{"formula": "Sc3OsC4", "sg": "Immm", "xc": "LAK", "remark": "not checked against measurements; the lattice has imaginary phonons at 295 K in one or more functionals", "spin-summed Fermi surface area [Å⁻²]": 16.6, "average carrier speed at the Fermi level [×10⁵ m/s]": 4.79, "DOS at EF [states/(eV atom)]": 0.260}
{"formula": "Pt3Ge2", "sg": "Cmcm", "xc": "r2SCAN+SOC", "remark": "not checked against measurements; the lattice has imaginary phonons at 295 K in one or more functionals", "spin-summed Fermi surface area [Å⁻²]": 22.0, "average carrier speed at the Fermi level [×10⁵ m/s]": 6.81, "DOS at EF [states/(eV atom)]": 0.363}
{"formula": "CaAg2", "sg": "Imma", "xc": "GGA-PBEsol", "remark": "not checked against measurements", "spin-summed Fermi surface area [Å⁻²]": 20.4, "average carrier speed at the Fermi level [×10⁵ m/s]": 8.20, "DOS at EF [states/(eV atom)]": 0.359}
{"formula": "CaNiIn4", "sg": "Cmcm", "xc": "RPBE", "remark": "not checked against measurements", "spin-summed Fermi surface area [Å⁻²]": 18.6, "average carrier speed at the Fermi level [×10⁵ m/s]": 7.78, "DOS at EF [states/(eV atom)]": 0.393}